DFT results

1. N(Ga)2(Al) dangling-bond defect near the interfaces of Si₃N₄ with the polar faces of Al₀.₂₅Ga₀.₇₅N, 0.8 Å into the Al0.25Ga0.75N from interface 2, the N face, (000-1), of Al0.25Ga0.75N against Si3N4, total charge 0, reaction: N• + H2 → N-H + H: r2SCAN + harmonic transition-state theory (remark: one path at one site in one model; the released atom ends up bonded, not free; more than one step, with one saddle converged; only H's modes are counted; no tunnelling; not checked against measurements) k_H/k_D for the forward reaction at 125 °C 2.0, k_H/k_D for the forward reaction at 400 °C 1.8, deuterium kinetic isotope effect (k_H/k_D) for the backward reaction at 125 °C 4.3, deuterium kinetic isotope effect (k_H/k_D) for the backward reaction at 400 °C 2.2
2. an O vacancy near the interface of orthorhombic Hf0.5Zr0.5O2(100) on amorphous SiO2, 0.3 Å into the orthorhombic Hf0.5Zr0.5O2 from interface 1, total charge +2, reaction: H in the O vacancy + H on a nearby anion → the vacancy + H2: r2SCAN + harmonic transition-state theory (remark: one path at one site in one model; an end point may not be fully relaxed; more than one step, with one saddle converged; only H's modes are counted, with one too many at the saddle; no tunnelling; not checked against measurements) k_H/k_D for the forward reaction at 125 °C 1.2, k_H/k_D for the forward reaction at 400 °C 1.1
3. Si dangling bond with two C back-bonds and one N back-bond near the nitridated SiO₂/4H-SiC(112̄0) interface, 0.6 Å into the 4H-SiC from interface 2, total charge +1, reaction: Si-H + H on an anion → bare Si + H2: r2SCAN + harmonic transition-state theory (remark: one path at one site in one model; the reactants have a lower arrangement; only H's modes are counted; no tunnelling; the same calculation in HSE06 missed its lab check) k_H/k_D for the forward reaction at 125 °C 4.7, k_H/k_D for the forward reaction at 400 °C 2.7
4. unsaturated bond on a Si atom bonded to three other Si atoms, close to the interface of HfSiO₄ on Si(001), 0.6 Å into the Si from interface 1, the upper (001) face of Si against HfSiO4, total charge 0, reaction: Si• + HF → Si-F + H: r2SCAN + harmonic transition-state theory (remark: one path at one site in one model; the released atom ends up bonded, not free; more than one step, with one saddle converged; only H's modes are counted; no tunnelling; not checked against measurements) k_H/k_D for the forward reaction at 125 °C 4.1, k_H/k_D for the forward reaction at 400 °C 2.4, deuterium kinetic isotope effect (k_H/k_D) for the backward reaction at 125 °C 1.1, deuterium kinetic isotope effect (k_H/k_D) for the backward reaction at 400 °C 1.3
5. host In-O bond close to the interface of an amorphous Al₂O₃ film on amorphous InGaZnO₄, 2.0 Å into the amorphous InGaZnO4 from interface 1, total charge 0, reaction: In-O + H2O → In-OH + H-O: r2SCAN + harmonic transition-state theory (remark: one path at one site in one model; the bonds that change differ from those named; only H's modes are counted, with one too many at the saddle; no tunnelling; not checked against measurements) k_H/k_D for the forward reaction at 125 °C 0.9, k_H/k_D for the forward reaction at 400 °C 0.9, deuterium kinetic isotope effect (k_H/k_D) for the backward reaction at 125 °C 0.9, deuterium kinetic isotope effect (k_H/k_D) for the backward reaction at 400 °C 0.9
6. threefold-coordinated Si atom with one dangling bond and three O neighbours, near the interface between SiO₂ and Si₀.₇₅Ge₀.₂₅(110) strained to the Si lattice, 4.3 Å into the amorphous SiO2 from interface 2, total charge 0, reaction: Si• + HF → Si-F + H: r2SCAN + harmonic transition-state theory (remark: one path at one site in one model; only H's modes are counted; no tunnelling; not checked against measurements) k_H/k_D for the forward reaction at 125 °C 4.6, k_H/k_D for the forward reaction at 400 °C 2.6, deuterium kinetic isotope effect (k_H/k_D) for the backward reaction at 125 °C 0.9, deuterium kinetic isotope effect (k_H/k_D) for the backward reaction at 400 °C 1.2
7. dangling bond on an As atom bonded to one Al, one Ga and one In, near the interface of Al2O3 with As-terminated In0.5Ga0.5As(001), 1.1 Å into the In0.5Ga0.5As from interface 1, the upper As-terminated (001) face of In0.5Ga0.5As against Al2O3, total charge 0, reaction: As-H → bare As + H on a nearby anion: r2SCAN + harmonic transition-state theory (remark: one path at one site in one model; only H's modes are counted; no tunnelling; not checked against measurements) k_H/k_D for the forward reaction at 125 °C 2.2, k_H/k_D for the forward reaction at 400 °C 1.7
8. O vacancy near the interface of a SiO₂ layer on the polar faces of Al₀.₂₅Ga₀.₇₅N, 1.0 Å into the amorphous SiO2 from interface 1, the metal face, (0001), of Al0.25Ga0.75N against SiO2, total charge 0, reaction: the O vacancy + H2 → 2 H on its cations: r2SCAN + harmonic transition-state theory (remark: one path at one site in one model; the reactants have a lower arrangement; only H's modes are counted; no tunnelling; not checked against measurements) k_H/k_D for the forward reaction at 125 °C 2.4, k_H/k_D for the forward reaction at 400 °C 2.1
9. Si dangling bond bonded to two O atoms and one Si atom near the interface between SiO₂ and Si(001) in model 2, 0.9 Å into the amorphous SiO2 from interface 1, total charge 0, reaction: Si• + HF → Si-F + H: r2SCAN + harmonic transition-state theory (remark: one path at one site in one model; a route with other bond changes is lower; the released atom ends up bonded, not free; an end point may not be fully relaxed; more than one step, with one saddle converged; only H's modes are counted; no tunnelling; not checked against measurements) k_H/k_D for the forward reaction at 125 °C 5.0, k_H/k_D for the forward reaction at 400 °C 2.8
10. unsaturated bond on a Ge atom bonded to three other Ge atoms, close to the interface of GeO₂ on Ge(001), 0.9 Å into the Ge from interface 1, total charge 0, reaction: Ge• + H2 → Ge-H + H: r2SCAN + harmonic transition-state theory (remark: one path at one site in one model; only H's modes are counted; no tunnelling; not checked against measurements) k_H/k_D for the forward reaction at 125 °C 4.7, k_H/k_D for the forward reaction at 400 °C 2.8
11. a Si dangling bond (backed by two Si and one O) near the interface of Al2O3 on Si(001), 0.6 Å into the Si from interface 2, the lower (001) face of Si against Al2O3, total charge +1, reaction: Si-H + H on an anion → bare Si + H2: r2SCAN + harmonic transition-state theory (remark: one path at one site in one model; the reactants have a lower arrangement; only H's modes are counted; no tunnelling; the same calculation in HSE06 missed its lab check) k_H/k_D for the forward reaction at 125 °C 2.6, k_H/k_D for the forward reaction at 400 °C 1.9
12. SiO₂ on Si₀.₅Ge₀.₅(001) pseudomorphic to Si, Si dangling bond (backed by two Si and one Ge, a model of the Pb1 centre) near the interface, 1.0 Å into the Si0.5Ge0.5 from interface 1, total charge 0, reaction: Si-H → bare Si + H in a nearby bond: r2SCAN + harmonic transition-state theory (remark: one path at one site in one model; only H's modes are counted; no tunnelling; the same calculation in HSE06 missed its lab check) k_H/k_D for the forward reaction at 125 °C 1.9, k_H/k_D for the forward reaction at 400 °C 1.6, deuterium kinetic isotope effect (k_H/k_D) for the backward reaction at 125 °C 1.8, deuterium kinetic isotope effect (k_H/k_D) for the backward reaction at 400 °C 1.6
13. an N vacancy near the interface of SiO2 on GaN(1-100), 0.5 Å into the GaN from interface 1, total charge +1, reaction: the N vacancy + H2 → 2 H on its cations: r2SCAN + harmonic transition-state theory (remark: one path at one site in one model; the start is hardly a minimum; the reactants have a lower arrangement; the start differs between HSE06 and r2SCAN; only H's modes are counted, with one too many at the saddle; no tunnelling; not checked against measurements) k_H/k_D for the forward reaction at 125 °C 1.0, k_H/k_D for the forward reaction at 400 °C 1.0
14. a regular Al-O bond near the interface of Al2O3 on Ge(001), 0.9 Å into the amorphous Al2O3 from interface 1, the upper (001) face of Ge against Al2O3, total charge 0, reaction: Al-O + H2 → Al-H + H-O: r2SCAN + harmonic transition-state theory (remark: one path at one site in one model; only H's modes are counted, with one too many at the saddle; no tunnelling; not checked against measurements) k_H/k_D for the forward reaction at 125 °C 1.1, k_H/k_D for the forward reaction at 400 °C 1.3
15. oxygen vacancy near the a-HfO₂/a-InGa₃Zn₂O₈ interface, 0.7 Å into the amorphous InGa3Zn2O8 from interface 1, total charge +1, reaction: H in the O vacancy → the vacancy + H on a nearby anion: r2SCAN + harmonic transition-state theory (remark: one path at one site in one model; only H's modes are counted; no tunnelling; not checked against measurements) k_H/k_D for the forward reaction at 125 °C 2.2, k_H/k_D for the forward reaction at 400 °C 1.7, deuterium kinetic isotope effect (k_H/k_D) for the backward reaction at 125 °C 5.2, deuterium kinetic isotope effect (k_H/k_D) for the backward reaction at 400 °C 2.8
16. vacant O site near the boundary between non-crystalline SiO₂ and non-crystalline InGaZnO₄ (model 2), 6.6 Å into the amorphous InGaZnO4 from interface 1, total charge +1, reaction: H in the O vacancy → the vacancy + H on a nearby anion: r2SCAN + harmonic transition-state theory (remark: one path at one site in one model; only H's modes are counted; no tunnelling; not checked against measurements) k_H/k_D for the forward reaction at 125 °C 1.8, k_H/k_D for the forward reaction at 400 °C 1.5
17. oxygen vacancy near the a-HfO₂/a-In₃GaZn₂O₈ interface, 0.0 Å into the amorphous HfO2 from interface 2, total charge +1, reaction: H in the O vacancy → the vacancy + H on a nearby anion: r2SCAN + harmonic transition-state theory (remark: one path at one site in one model; the reactants have a lower arrangement; only H's modes are counted; no tunnelling; not checked against measurements) k_H/k_D for the forward reaction at 125 °C 1.8, k_H/k_D for the forward reaction at 400 °C 1.6
18. regular network O atom close to the interface of amorphous HfO₂ on amorphous InGaZn₄O₇, 1.0 Å into the amorphous HfO2 from interface 1, total charge +1, reaction: O-H → H on another O, sought towards the channel's middle: r2SCAN + harmonic transition-state theory (remark: one path at one site in one model; only H's modes are counted, with one too many at the saddle; no tunnelling; not checked against measurements) k_H/k_D for the forward reaction at 125 °C 2.4, k_H/k_D for the forward reaction at 400 °C 1.6, deuterium kinetic isotope effect (k_H/k_D) for the backward reaction at 125 °C 2.3, deuterium kinetic isotope effect (k_H/k_D) for the backward reaction at 400 °C 1.5
19. regular Hf-O bond near the interface of amorphous HfO2 on monolayer WS2, 2.2 Å into the amorphous HfO2 from interface 1, total charge 0, reaction: Hf-O + H2 → Hf-H + H-O: r2SCAN+rVV10 + harmonic transition-state theory (remark: one path at one site in one model; only H's modes are counted; no tunnelling; not checked against measurements) k_H/k_D for the forward reaction at 125 °C 2.5, k_H/k_D for the forward reaction at 400 °C 2.1, deuterium kinetic isotope effect (k_H/k_D) for the backward reaction at 125 °C 2.6, deuterium kinetic isotope effect (k_H/k_D) for the backward reaction at 400 °C 1.9
20. an O vacancy near the interface of amorphous HfO2 on amorphous SiO2, 0.8 Å into the amorphous SiO2 from interface 1, total charge +1, reaction: H in the O vacancy → the vacancy + H on a nearby anion: r2SCAN + harmonic transition-state theory (remark: one path at one site in one model; only H's modes are counted; no tunnelling; not checked against measurements) k_H/k_D for the forward reaction at 125 °C 2.5, k_H/k_D for the forward reaction at 400 °C 1.8, deuterium kinetic isotope effect (k_H/k_D) for the backward reaction at 125 °C 4.3, deuterium kinetic isotope effect (k_H/k_D) for the backward reaction at 400 °C 2.5
21. O vacancy near the amorphous-Al₂O₃/bixbyite-In₂O₃(001) interface, 2.5 Å into the bixbyite In2O3 from interface 2, total charge +1, reaction: H in the O vacancy → the vacancy + H on a nearby anion: r2SCAN + harmonic transition-state theory (remark: one path at one site in one model; only H's modes are counted; no tunnelling; not checked against measurements) k_H/k_D for the forward reaction at 125 °C 1.6, k_H/k_D for the forward reaction at 400 °C 1.5
22. a Si dangling bond (backed by two Si and one O) near the interface of HfO2 on Si(001), 0.4 Å into the Si from interface 1, the upper (001) face of Si against HfO2, total charge 0, reaction: Si-H → bare Si + H on a nearby anion: r2SCAN + harmonic transition-state theory (remark: one path at one site in one model; only H's modes are counted; no tunnelling; the same calculation in HSE06 missed its lab check) k_H/k_D for the forward reaction at 125 °C 2.3, k_H/k_D for the forward reaction at 400 °C 1.8
23. oxygen vacancy near the a-HfO₂/a-Al₂O₃ interface, 1.9 Å into the amorphous Al2O3 from interface 1, total charge 0, reaction: the O vacancy + H2 → 2 H on its cations: r2SCAN + harmonic transition-state theory (remark: one path at one site in one model; only H's modes are counted; no tunnelling; not checked against measurements) k_H/k_D for the forward reaction at 125 °C 3.0, k_H/k_D for the forward reaction at 400 °C 2.4, deuterium kinetic isotope effect (k_H/k_D) for the backward reaction at 125 °C 2.3, deuterium kinetic isotope effect (k_H/k_D) for the backward reaction at 400 °C 1.8
24. an O vacancy near the interface of amorphous Al2O3 on amorphous InGaZn4O7, 6.7 Å into the amorphous InGaZn4O7 from interface 2, total charge +2, reaction: H in the O vacancy + H on a nearby anion → the vacancy + H2: r2SCAN + harmonic transition-state theory (remark: one path at one site in one model; may include a change elsewhere in the stack; only H's modes are counted; no tunnelling; not checked against measurements) k_H/k_D for the forward reaction at 125 °C 3.2, k_H/k_D for the forward reaction at 400 °C 2.1, deuterium kinetic isotope effect (k_H/k_D) for the backward reaction at 125 °C 2.2, deuterium kinetic isotope effect (k_H/k_D) for the backward reaction at 400 °C 2.0